Computed values

YPd2Bi (Fm-3m), (100) surface, ending in half a plane of Pd over YBi
functional: DFT-r2SCAN
tensile surface stress averaged over directions: 0.5 N/m

LaCuHf₂N₄ (No. 63), Va_Hf center, chemical potentials set by the host's decomposition products
functional: r2SCAN with HSE06 band edges
formation energy with Fermi level in mid gap: 3.62 eV

monoclinic ZrO2 (P21/c), Ge on Zr's site next to Mg on Zr's site
functional: DFT-HSE06
binding energy (positive if they attract) (Ge_Zr(0) + Mg_Zr(-2) → Ge_Zr–Mg_Zr(-2)): 0.23 eV
binding energy (positive if they attract) (Ge_Zr(-2) + Mg_Zr(-2) → Ge_Zr–Mg_Zr(-4)): -0.37 eV

GaIrO₄ (110) (No. 109), top layer 2 O, then GaIr
functional: DFT-r2SCAN
surface energy: 1.65 J/m2

Sr4ZrTi3O12 (P4/mmm), (001) surface, ending in ZrO2 over SrO and, on the other side, ending in SrO over TiO2, SrO, TiO2, SrO and TiO2
functional: DFT-r2SCAN
mean surface energy: 1.09 J/m²
filled surface states above valence top: 0.66 eV
empty surface states below conduction bottom: 0.25 eV
mean tensile surface stress averaged over directions: 1.5 N/m

Sr3Al2As4 (C2/c), Si on Al's site
functional: DFT-HSE06
transition level above valence band (+1/0): 1.47 eV
transition level below conduction band (+1/0): 0.31 eV
transition level above valence band (0/-1): 1.54 eV
transition level below conduction band (0/-1): 0.23 eV

V3Au2 (I4/mmm), dilute Si solute
functional: DFT-r2SCAN
remark: it replaces V
heat of solution at saturation: 0.98 eV
change of volume: 1.0 Å³ per solute atom

AgInSeS (No. 9), N_S center, optimal growth conditions for forming the defect
functional: r2SCAN+rVV10 with HSE06 band edges
formation energy with Fermi level in mid gap: 3.45 eV

Y₂ScCrS₆ (101̄) (No. 14), top layer S, then S and S, from the bulk band edges
functional: DFT-HSE06
ionization energy: 6.24 eV

fct CoPt, dilute-limit W incorporation
functional: DFT-r2SCAN
remark: it replaces Co; with a chemical potential of -0.1 eV for the replaced atom
heat of solution from its element: -0.36 eV

orthorhombic Ca₂Sn, La_Ca center, 4c site at fractional coordinates (0.02, 0.25, 0.18), growth optimized for forming this defect
functional: r2SCAN with HSE06 band edges
remark: further charges may be stable
formation energy with Fermi level in mid gap: 0.13 eV

La₆IrO₁₂ (112̄0) (No. 148), top layer La, then O
functional: DFT-r2SCAN
outer atoms move out from slab middle (La): -0.16 Å

YZnSn₂ (No. 129), neutral Va_Sn center, Wyckoff 2c, x = 0.25, y = 0.25, z = 0.82, tin-rich
functional: DFT-r2SCAN
formation energy: 1.04 eV

BaLaGaO₄ (No. 19), neutral Va_Ba center, Ba-rich growth conditions
functional: DFT-r2SCAN
formation energy: 9.08 eV

La₅O₂NS₄ (No. 12), Zr_La center, 4i position, fractional coordinates 0.08, 0, 0.59
functional: DFT-HSE06
transition level above valence band (+1/0): 1.91 eV
transition level below conduction band (+1/0): 0.36 eV
transition level above valence band (0/-1): 2.24 eV
transition level below conduction band (0/-1): 0.03 eV

MnCoGe (No. 156), dilute-limit Sn incorporation
functional: DFT-r2SCAN
remark: it replaces Ge
heat of solution at saturation: 0.79 eV
change of volume: 7.9 Å³ per solute atom

CaRh₂P₂ (001) (No. 139), top layer Ca, then P and, on the other side, top layer P, then 2 Rh
functional: DFT-r2SCAN
mean surface energy: 0.99 J/m²
mean tensile surface stress averaged over directions: 1.8 N/m

D019 WIr3 (P63/mmc), (0001) surface, ending in WIr3 over WIr3
functional: DFT-r2SCAN
work function: 5.42 eV

wurtzite ZnO (No. 186), Mg_Zn-Ga_Zn pair
functional: DFT-HSE06
remark: shallow levels aren't counted
only stable charge: 1 e

MgPd₂PtO₆ (No. 65), Va_Pd center
functional: r2SCAN with HSE06 band edges
remark: further charges may be stable
zero phonon line (hole capture at charge -3): 0.31 eV
relaxation energy (hole capture at charge -3): 0.06 eV
emission peak if radiative (hole capture at charge -3): 0.25 eV
emission width at 300 K (hole capture at charge -3): 0.13 eV

CaFePN (101) (No. 129), top layer Ca, then Fe
functional: DFT-r2SCAN
tensile surface stress averaged over directions: -1.1 N/m

SbAs3Se6 (P21/m), As vacancy, site 2e at 0.59 0.25 0.63, in the growth that favours it most
functional: r2SCAN+rVV10 with HSE06 band edges
formation energy with Fermi level at valence band top (charge +1): 0.30 eV
formation energy with Fermi level at valence band top (charge -1): 1.16 eV
formation energy with Fermi level at valence band top (charge -3): 1.58 eV

NiB (101) (No. 141), top layer Ni, then B and Ni
functional: DFT-r2SCAN
surface energy: 2.39 J/m2

Cu₂MgSiTeSe₃ (No. 8), Va_Te center
functional: r2SCAN with HSE06 band edges
remark: further charges may be stable
unpaired electrons (charge +2): 0.00
unpaired electrons (charge +1): 1
unpaired electrons (charge 0): 0.00